DFT results

According to r²SCAN, CaAgI3 [P-3m1] has an atomic volume of 39 Å^3/atom.